DFT results

- tetragonal ordered KBr0.5Cl0.5 [P4/mmm, tetragonal], neutral vacant Cl site (VCl), 32-atom cell, from the pure elements: WC ΔE_f 5.2 eV
- tetragonal LiSbTe2 [P-421m, tetragonal]: SevenNet-0 (machine-learned potential) (remark: doubtful: it relaxed to a cell whose proportions differ from the given one's by over 8%) ΔH_f -0.4 eV per atom
- trigonal Zn6Mg6S5ClSe6 [P3m1, trigonal], middle pair: PBEsol (remark: doubtful: it includes the strain energy of another functional's geometry) pairwise interaction energy ΔE_int (positive = repulsive) 0.012 eV
- orthorhombic AlGa2P3 [Imm2, orthorhombic], (1 0 0)-oriented surface, 11.7 Å film: LDA IP 5.6 eV